Simulation summary

## ScAl (space group No. 221), Li diffusion via vacancies, substitutional on the Al site, paired with an Al vacancy, chemical potentials limited by the elemental phases or spontaneous vacancy formation, competing compounds neglected
RPBE on r2SCAN geometries results
remark: the same calculation in r2SCAN missed its lab check; the whole cell distorts, so it may depend on the cell's size; an upper bound; diffusion in real samples may be far faster
activation energy of diffusion with equilibrium vacancies, Sc-rich: 2.99 eV
activation energy of diffusion with equilibrium vacancies, Al-rich: 3.85 eV

## monoclinic (P21/c) ZrO2 with Al on 12.5% of the cation sites and compensating vacancies on 3.12% of the O sites, with the dopants filling adjacent cation planes in turn, normal to the polar phase's c axis, stress-free, Zr28Al4O62 cell
r2SCAN+rVV10 results
remark: not checked against measurements; the polar phase is strongly distorted; the monoclinic phase is strongly distorted
energy above the polar orthorhombic phase (Pca2_1): -14.5 meV per formula unit

## clean Au(111), ordered monolayer of the phosphonic acid C11H25O4P (R-PO(OH)2 → RPO3H* + ½ H2, R = 11-hydroxyundecyl), packing density 3.43 molecules/nm², 1 per supercell
r2SCAN+rVV10 on rev-vdW-DF2 geometries results
remark: not checked against measurements; without the herringbone reconstruction
reaction energy per molecule relative to the uncoated surface and gas-phase molecules (negative = favorable): -1.46 eV
work function of the surface without the monolayer: 5.26 eV

## N dangling bond (back-bonded to two Si) near the SiO2/Si3N4 interface, 4.9 Å into the amorphous Si3N4 from interface 1, total charge +1, reaction: N-H → bare N + H on a nearby anion
r2SCAN results
remark: one path at one site in one model; the products have a lower arrangement; only H's modes are counted; not checked against measurements
forward-barrier shift from zero-point motion with hydrogen: -0.132 eV
ΔZPE of the forward barrier for D: -0.094 eV
ΔZPE‡_rev (H): -0.148 eV
ΔZPE‡_rev (D): -0.104 eV
ΔE_ZPE (reaction, H): 0.015 eV
ZPE correction to the reaction energy (D): 0.011 eV

## reaction Ir(C2H4)2Cp(g) + 11/4 O3(g) → Ir(s) + 3/4 CpH(g) + 2 C2H4(g) + 5/4 CO2(g) + 11/4 O2(g) + 1/4 H2O(g)
optB88-vdW//rev-vdW-DF2 results
remark: this method missed its lab check, putting depositions too far uphill
reaction energy without zero-point or thermal corrections: -9.61 eV
Gibbs free energy of reaction at 200 °C and 1 bar partial pressure of each gas: -12.04 eV
Gibbs free energy of reaction at 300 °C and 1 bar partial pressure of each gas: -12.53 eV
Gibbs free energy of reaction at 400 °C and 1 bar partial pressure of each gas: -13.01 eV

## YAl3N4 (space group No. 8), Rh dopant on an Y site (Rh_Y), chemically ordered alloy
DD-RSH-CAM results
remark: a charge may not be stable
lowest thermodynamically stable charge state: -2 e

## reaction Rh(MeCp)(chd)* → Rh(cyclo[CH2CHCHCHCHCH])(MeCp)* + H* on Rh(211) precovered with 1.7 (MeCp) per nm², 1.78 nm² cell, chd: 1,3-cyclohexadiene
harmonic transition-state theory on rev-vdW-DF2 results
remark: this method missed its lab check on clean surfaces' barriers; the layer has a lower arrangement that the search missed; the barrier may be too high, as the path starts above the reactants' lowest state; the saddle has no imaginary mode on a rigid slab; DFT didn't follow the whole path; may be too fast, as any rise to the separated fragments isn't counted
log10 of the reactive uptake coefficient at 300 °C, excluding site blocking by the layer: 0.0

## amorphous SiO2 with an amorphous Al2O3 overlayer, O vacancy with added 2 H (charge 0; 2.2 Å into the amorphous Al2O3 from the interface; nearest its centre are H at 1.2 Å, Al at 1.7 Å and O at 1.8 Å) in a stack
PBEsol on HSE06 geometries results
remark: atoms' shifts narrowly missed their lab check; one small model of the interface
initial-state Al 2p binding energy shift due to the defect, for a single atom 3.0 Å from the defect centre: 0.10 eV
initial-state O 1s binding energy shift due to the defect, for a single atom 3.0 Å from the defect centre: -0.03 eV
initial-state O 1s binding energy shift due to the defect, for a single atom 3.3 Å from the defect centre: 0.26 eV
initial-state Si 2p binding energy shift due to the defect, for a single atom 3.3 Å from the defect centre: 0.29 eV
defect-induced O 1s BE shift without final-state effects (one atom 3.4 Å from the defect center, lower signed value of the 2 site types there): -0.67 eV
defect-induced O 1s XPS binding energy shift in the initial-state approximation for the one atom of the higher-valued of 2 types located 3.4 Å from the center of the defect: 0.26 eV

## substitutional Bi on the Ru site in amorphous Ru50Ta50, averaged over sites
r2SCAN results
remark: not checked against measurements; a learned potential made the glass; some hops differ from the host atom's; only 1 site gave a value; sites were chosen for an easy hop of the host's atom
E_bind to an adjacent Ru vacancy (> 0 for attraction): 0.48 eV

## HF + Si(OH)3(Ge(GeH3)3) → SiF(OH)3 + GeH(GeH3)3 (in water), un-ionized molecules at 1 M in pure water, without explicit solvation
PBE0-D3(BJ)/SMD//B3LYP-D4 results
remark: checked against only a few measurements; the continuum hydrates HF too weakly
free energy of reaction ΔGr (T = 25 °C): -117.2 kJ mol⁻¹

## baddeleyite (ZrO2), Sr dopant on a Zr site (Sr_Zr), total spin moment of 1 μB in the +1 charge state and 0 μB in the 0 charge state
r2SCAN results
remark: the same atoms are lower as another defect; from an extrapolated curve; such barriers missed their lab check, and real ones can be far lower
Marcus-theory energy barrier to electron capture, initial charge +1: 2.26 eV

## F-doped amorphous In-Ga-O (one F_O, In:Ga = 2:1), originally four-coordinate O site, 1.85 Å to Ga, 2.17 Å to In, 2.18 Å to In, 2.23 Å to Ga
r2SCAN results
remark: a learned potential made the glass; not checked against measurements; one site in one model
Fermi level, counted upwards from the conduction band minimum, at which the ion takes two electrons and parts into a neutral O vacancy and a distant ion (charge +1): 0.96 eV

## single W adatom on the Cu_0.75Ni_0.25 top layer of Cu(100)
PBEsol results
remark: not checked against measurements; functionals disagree on its spin; the added element's arrangement is assumed
lowest hopping diffusion barrier: 1.422 eV

## clean InN(10-10), reaction In(CH3)3(g) → In(CH3)2* + CH3* (dissociative adsorption; In(CH3)2 goes to the N atom and CH3 to the In atom) at two top atoms that face each other across a trough (bare In and bare N), 1.61 nm² cell
rev-vdW-DF2//r2SCAN+rVV10 results
remark: not checked against measurements
adsorption energy prior to reaction, negative for binding: -1.62 eV
reaction energy from separated reactants to product: -1.90 eV

## clean β-Si3N4(0001) surface, surface N atom (bonded to 3 Si, and to Si of the adsorbate; level with the adsorbate-free surface's top heavy atom) beside intact adsorbed SiF4, surface coverage 0.67 nm⁻²
HSE06 ΔSCF on r2SCAN+rVV10 geometries results
remark: its lab check passed, but had no case like this; the surface is metastable, as it has a lower form; partly dissociated, with a bond stretched by over 18%; at best metastable, as a reacted form is lower
N 1s core ionization energy (relative to the vacuum level of the surface with no adsorbate, calibrated using one experimental peak): 404.92 eV
nitrogen 1s core-electron binding energy shift (ΔCEBE) from the same level in the substrate: 2.26 eV

## reaction Ru(cymene)(chd)* → Ru(cyclo[C(CH(CH2)(CH3))CHCHC(CH3)CHCH])(chd)* + H* on Ru(10-15) precovered with 0.6 cymene per nm², 1.69 nm² cell, chd: 1,3-cyclohexadiene, cymene: p-cymene
harmonic transition-state theory on optB88-vdW//rev-vdW-DF2 results
remark: the same calculation in rev-vdW-DF2 missed its lab check on clean surfaces' barriers; the search may have missed a lower arrangement of the layer; may be too fast, as any rise to the separated fragments isn't counted
log10 of the reactive uptake coefficient at 300 °C, excluding site blocking by the layer: 0.0

## O interstitial near the HfO2–Si(001) interface, 0.6 Å into the Si from interface 2, the lower (001) face of Si against HfO2, bonded to 2 Si at charge +2, bonded to 2 Si at charge 0, Fermi level at the VBM of Si, against O2 molecules
HISS results
remark: one site in one model; not checked against measurements
formation energy of the defect with charge q = +2: -5.37 eV
formation energy of the defect with charge q = +1: -4.13 eV
formation energy of the defect with charge q = 0: -4.25 eV

## water attack on the SiN_x model cluster Si(NH2)3-NH2 in the aqueous phase with rupture of the Si–N bond, 4 additional explicit water molecules, pure water, associative mechanism
ωB97M-V/C-PCM//B3LYP-D4 results
remark: this method missed its lab check; ωB97M-V's Si-N barriers are far below those from measured etch rates
Gibbs energy of activation at 25 °C taken as the largest increase from the reactants or any preceding minimum: 84.7 kJ mol⁻¹
lg(k/s⁻¹) per bond from Eyring theory in pure H2O at 25 °C: -2.0

## BH3 adsorbed on the Mo(321) surface with 1.8 preadsorbed acetylacetonate ligands per nm², 1.67 nm² cell, acac: acetylacetonate
rev-vdW-DF2 results
remark: the layer has a lower arrangement that the search missed
Bader charge on the adsorbate (net): -0.87 e
adsorption-induced work function shift Δφ: -0.01 eV
harmonic ν_max of the adsorbate: 1880 cm-1

## loss of one F atom from adsorbed Al(CH3)F2 to the Pt(111) surface, leaving Al(CH3)F* and F*
harmonic transition-state theory on rev-vdW-DF2 results
remark: this method missed its lab check on barriers
log10 of the reaction probability per incident gas molecule at 300 °C: -2.0

## hydroxylated m-HfO2(-111) with 2.3 μ1-OH and 2.3 bridging OH per nm², ordered monolayer of the silanetriol C18H40O3Si (O-H* + R-Si(OH)3 → O-Si(OH)2R* + H2O, R = octadecyl)
optB88-vdW on rev-vdW-DF2 geometries results
remark: this kind of calculation missed its lab check; the silanes aren't cross-linked; at one density or more, protons moved, so the layer isn't quite the equation's product; at one density or more, includes a rearrangement of the surface
grafting density σ with the lower energy per molecule (tested at 2.29 and 4.58): 2.29 molecules/nm²

## TaSi2 (space group P6222), Ga on Si's site
optB86b-vdW on r2SCAN geometries results
remark: not checked against measurements
solution energy of Ga relative to bulk Ga and bulk Si: 0.33 eV

## alpha-Al2O3, Zn dopant on an Al site paired with an interstitial H atom (Zn_Al–H_i), lowest-energy configuration for each charge state
r2SCAN results
remark: not checked against measurements
charge-state +2 relaxation volume, Fermi level pinned to the valence band edge: 10.6 Å^3
relaxation volume ΔV_rel of the +2 charge state, Fermi energy at the conduction band edge: 26.5 Å^3

## reaction ZrCpCl2* → ZrCpCl* + Cl* on Al-terminated D023-ZrAl3(110)
optB88-vdW//rev-vdW-DF2 results
remark: this method puts whole depositions too far uphill
ΔE of reaction with adsorbates at infinite separation: -0.17 eV